Calculated properties

Formula, Symmetry, Case, Theory, Remark, Result
the reaction W(CH3)6* → W(CH2)(CH3)5* + H* on Si-terminated tetragonal WSi2(112) precovered with 6.4 Cl per nm², -, 1.24 nm² cell, optB88-vdW//rev-vdW-DF2, "the same calculation in rev-vdW-DF2 missed its lab check on clean surfaces' barriers; the layer has a lower arrangement that the search missed; the surface itself rearranges; the layer rearranges into a higher form than its reference, and a lower one may exist; may include a further rebuilding of the surface; only an estimate, as no saddle converged", transition-state energy referenced to the vapor-phase reactant 0.49 eV
"bare Ge(100), with buckled dimers (p(2×2))", -, "N atom (in C9H17N2Zr; bonded to 2 C and Zr, and to Ge of the surface) of the adsorbed product of the step ZrCp(NMe2)3 → Zr(C5H5)(NMe2)2* + NMe2*, coverage 0.78 per nm²", r²SCAN on r²SCAN+rVV10 geometries, the product may have lower forms, "ground-state Bader charge of N -1.32 e; Bader atomic charge q(N) in the core-hole final state, hole charge counted -1.23 e; Bader electron gain ΔN of the adsorbate in response to core ionization (overestimates the transferred charge) 0.34"
clean TiN(100), -, "one impact of a neutral 15 eV Ar atom, incident along the normal, on a line that passes 1.08 Å from N at the top and 1.12 Å from Ti 0.2 Å below the top, slab at 0 K", r²SCAN molecular dynamics, "one trajectory, not a mean", "Ar projectile depth at deepest penetration (from the topmost host atom, positive downward) -1.01 angstrom; r_min(projectile–N) over the trajectory 1.98 angstrom; r_min(projectile–Ti) over the trajectory 1.81 angstrom; maximum recoil energy of any Ti target atom 3.68 eV; maximum recoil energy of any N target atom 1.70 eV"
CoCl adsorbed on Co/Si-terminated CoSi(100) precovered with 5.1 I per nm², -, 1.17 nm² cell, optB88-vdW//rev-vdW-DF2, the same calculation in rev-vdW-DF2 missed its lab check on clean surfaces; the search may have missed a lower arrangement of the layer, "E_f [reference phases: Co(s), HCl(g), H2(g)] -0.38 eV; adsorption energy penalty vs. the clean surface (positive = weaker binding) 0.54 eV"
amorphous phase of In-Ga-Zn-O with 1:4:1 cation stoichiometry, -, "O atom (bonded to 1 In and 2 Ga; 2.76 Å from the defect) at an O vacancy holding two H (charge 0; as two H on metals; the missing O was bonded to 1 In, 1 Ga and 1 Zn; nearest metals Zn at 2.1 Å, Ga at 2.2 Å, In at 2.6 Å, Ga at 2.8 Å and Zn at 3.1 Å)", DFT-r2SCAN, not checked against measurements; a learned potential made the glass; with the core hole its sign may differ, "O 1s binding energy shift in the initial-state approximation, relative to the O mean in the pristine film 0.22 eV; initial-state O 1s core-level binding energy shift relative to the same atom in the defect-free structure 0.07 eV"
reaction Rh(C2H4)2(acac)(g) + 16 H2O(g) → Rh(s) + 9 CO2(g) + 47/2 H2(g), -, acac: acetylacetonate, RPBE//rev-vdW-DF2, "this method missed its lab check, putting depositions too far uphill", "E_elec(products) − E_elec(reactants) 6.90 eV; Gibbs reaction energy at 200 °C, all gases at 1 bar each -5.33 eV; Gibbs reaction energy at 300 °C, all gases at 1 bar each -7.01 eV; Gibbs reaction energy at 400 °C, all gases at 1 bar each -8.74 eV"
amorphous In-Ga-Zn oxide (In:Ga:Zn = 1:1:4), -, "Zn atom (bonded to 4 O; 2.48 Å from the defect) (the lower in shift of 2 such) at interstitial H (charge -1; as a hydroxyl; nearest metals Zn at 2.5 Å, Zn at 2.5 Å, Zn at 2.5 Å, Zn at 2.8 Å and Ga at 3.2 Å)", DFT-r2SCAN, "not checked against measurements; a learned potential made the glass; it may ionize in a larger cell; metals trap two of the electrons, and in HSE06 such forms are almost never as stable as charge +1; without the cell's charged background, about 0.2 eV higher per unit of positive charge; with the core hole its sign may differ", "Zn 1s binding energy shift in the initial-state approximation, relative to the Zn mean in the pristine film 0.01 eV; initial-state Zn 1s core-level binding energy shift relative to the same atom in the defect-free structure 0.29 eV"
periclase (magnesium monoxide), -, "Mg-site Pd, net spin 0 μB at charge +2 and 1 μB at charge +1", DFT-r2SCAN, "the carrier changes its orbital on the way; from an extrapolated curve; such barriers missed their lab check, and real ones can be far lower", "classical electron-capture energy barrier from the crossing of the configuration-coordinate curves, initial charge +2 2.09 eV"
an extra S atom in amorphous Ta4N5, -, "in one cell, at the most stable site, with nearby atoms Ta 2.44, Ta 2.51, Ta 2.59, Ta 2.69, N 2.78, Ta 3.07 Å away, without zero-point energy", RPBE on rescaled r²SCAN geometries, "not checked against measurements; a site's energy may be too low, if the glass itself settled; a most stable site has a host atom moved to another place, and a lower one may have been missed; a learned potential made the glass", ΔE_sol per atom from triplet S2(g) at the lowest-energy site -1.48 eV
GaAlSb2, P-4m2, "Ru on Al's site, an ordered alloy", DFT-HSE06, -, no-phonon line energy for electron trapping by the defect in charge state +1 0.67 eV
"Ga-doped Si3Ge (P-4m2, 0.521% of Si sites substituted, 1.9×10²⁰ cm⁻³)", -, "ordered alloy, periodic array of neutral dopants, site beside 2 Si and 2 Ge, at the undoped r2SCAN lattice, site symmetry mm2", DFT-r2SCAN, "the same calculation in HSE06 missed its lab check; another form is close in energy, and other methods may prefer it", SOC correction to m*_opt for the undoped host with rigid bands filled to the same hole density 13 %
initially clean Ir(100) after adsorption of 3.4 I atoms per nm², -, "reaction I(g) → I(surface), 1.18 nm² cell", rev-vdW-DF2//r²SCAN+rVV10, r2SCAN+rVV10 missed its lab check, average reaction energy from zero to this coverage -3.44 eV
one Zn atom on a free-standing 1H-WSe2 sheet with an O impurity on one Se site of the upper surface, -, -, HSE06+rVV10 on r²SCAN+rVV10 geometries, the same calculation in r2SCAN+rVV10 missed its lab check, "adsorption energy at the most stable site, relative to the isolated atom (positive = bound) 0.38 eV; ΔETS for atom permeation, referenced to the gas-phase atom 3.74 eV; relative energy of the deepest site (zero: adatom on pristine sheet) -0.16 eV; energy of the penetration transition state referenced to the adatom on the pristine sheet 3.95 eV"
α-cristobalite SiO2(101) at a single-silanol coverage of 4.9 groups/nm², -, "etch step (*NH)2(*O)SiF + HF(g) + H2O(g) → (*NH)2SiF2 + *OH + H2O(g) (HF breaking the Si-O back bond, with H2O as the proton's relay; NH in place of two of the site's O neighbours), 1.63 nm² cell", r²SCAN+rVV10, not checked against measurements, "co-adsorption energy of the two reactant molecules (negative if bound) -1.35 eV; reaction energy ΔEr (free reactants → free products) -0.12 eV; reaction energy E_rxn (separated reactants to separated products, best of the sites sampled) -0.24 eV; final-state energy relative to the separated reactants (products still adsorbed) -0.88 eV; energy required to desorb the volatile reaction product 0.76 eV"
3C-carborundum, -, "Si-site Co, 3C polytype, charge -2, spin 3/2, about Td symmetry, nucleus: C with 4 Si at 1.87 to 1.90 Å, 4.77 Å from the atom with the most spin, mean of 12 alike", DFT-HSE06, -, ¹³C Fermi contact term a 2.89 MHz; b(¹³C) (where A∥ = a + 2b) 0.37 MHz; Voronoi atomic spin population ρ 0.007 electrons; s-projected spin magnetization within the atom's PAW sphere 0.001 electrons; atomic p spin population ρp (PAW sphere) 0.004 electrons
"aqueous conversion of [Pb(C2H3O2)(OH)(H2O)] (roughly seesaw, singlet, ligand bound by 2 carboxyl O) to [Pb(C2H3O2)(OH)] (trigonal pyramidal, singlet, ligand bound by 2 carboxyl O)", -, "balanced by liquid water; ligand, in any protonation state: acetate", LC-ωPBE-D3(BJ)/SMD//B3LYP-D4 with no outer waters, not checked against measurements, ΔG°(25 °C) -3.5 kJ mol⁻¹
amorphous phase of In-Ga-Zn-O with 4:1:1 cation stoichiometry, -, "In atom (bonded to 6 O; 3.95 Å from the defect) at interstitial H (charge +1; as a hydroxyl; nearest metals Zn at 2.5 Å, In at 2.6 Å, In at 2.6 Å, In at 3.3 Å and Zn at 3.4 Å)", DFT-r2SCAN, "such values missed their lab check, which had only other elements; a learned potential made the glass; the sign means little, as η is near 1", C_Q(¹¹⁵In) -149 MHz; quadrupole asymmetry parameter η 0.94
amorphous In-Ga-Zn oxide (In:Ga:Zn = 1:1:2), -, "Zn atom (bonded to 4 O; 3.47 Å from the defect) at an O vacancy holding one H (charge -1; as H on metal; the missing O was bonded to 2 In and 2 Zn; nearest metals Zn at 1.9 Å, In at 2.1 Å, Zn at 2.7 Å, In at 3.0 Å and Ga at 3.2 Å)", DFT-r2SCAN, "not checked against measurements; a learned potential made the glass; metals trap two of the electrons, and in HSE06 such forms are almost never as stable as charge +1; without the cell's charged background, about 0.2 eV higher per unit of positive charge; with the core hole its sign may differ", "Zn 1s binding energy shift in the initial-state approximation, relative to the Zn mean in the pristine film -0.27 eV; initial-state Zn 1s core-level binding energy shift relative to the same atom in the defect-free structure 0.28 eV"
gas-phase ion-pair formation e⁻ + InMe3(NCMe) → InMe3⁻ + MeCN⁺ + e⁻, -, NCMe: acetonitrile, CCSD(T)//ωB97X-D3(BJ), not checked against measurements, "Eth (thermochemical, 0 K) 12.34 eV"
Mg_Ni in FM Ni(111) (site depth 2.0 Å), -, -, BEEF-vdW on rescaled rev-vdW-DF2 geometries, the same calculation in rev-vdW-DF2 missed its lab check on pure metals, "substitution energy ΔE_sub (Mg source: solid Mg, Ni sink: bulk ferromagnetic Ni) -0.29 eV; segregation energy ΔE_seg referenced to a like site 4.0 Å beneath the surface (negative values favour this site) -0.14 eV"
amorphous Ga-Zn oxide (Ga:Zn = 1:2), -, "Zn atom (bonded to 5 O; to 4 O without the defect; 2.38 Å from the defect) at interstitial H (charge -1; as a hydroxyl; nearest metals Zn at 2.2 Å, Zn at 2.4 Å, Zn at 2.4 Å, Zn at 2.4 Å and Zn at 2.7 Å)", DFT-r2SCAN, "such values missed their lab check; a learned potential made the glass; metals trap two of the electrons, and in HSE06 such forms are almost never as stable as charge +1; includes a lasting rearrangement of the glass", zinc-67 quadrupolar coupling C_Q 15.2 MHz; quadrupole asymmetry parameter η 0.33
reaction Cu(hfac)(vtms)(g) + 2 Al(CH3CH(CH2)CH3)3(g) → CuAl2(s) + vtms(g) + 3/5 CF2CCHCCF(g) + 11/10 CH3CH(CH3)CH3(g) + 49/10 CH3C(CH2)CH3(g) + 2 CO(g) + 21/5 HF(g), -, "hfac: hexafluoroacetylacetonate, vtms: vinyltrimethylsilane, SiC5H12", ωB97M-V with measured sublimation enthalpies and rev-vdW-DF2's formation energy of the solid, this method missed its lab check, ΔH_298K for the reaction 4.81 eV
gaseous SiF(OH), -, name: fluoro(hydroxo)silicon, binary-encounter-Bethe (BEB) theory on G0W0 levels//ωB97X-D3(BJ), not checked against measurements, "k_ion (Maxwellian electrons, kBT = 2 eV) 1.1e-16 m³/s; k_ion (Maxwellian electrons, kBT = 3 eV) 9.6e-16 m³/s; k_ion (Maxwellian electrons, kBT = 5 eV) 6.7e-15 m³/s; k_ion (Maxwellian electrons, kBT = 10 eV) 3.7e-14 m³/s"
polar orthorhombic (Pca21) HfO2 with Al on 3.12% of the cation sites and P on 3.12% of the cation sites, -, "stress-free, one quasi-random Hf30AlPO64 cell, uniform polarization reversal with the polar and spacer layers swapping roles", DFT-PBEsol, not checked against measurements; a more distorted form of the stress-free polar phase is lower; another path to the same state is lower, ferroelectric switching barrier 60.7 meV per formula unit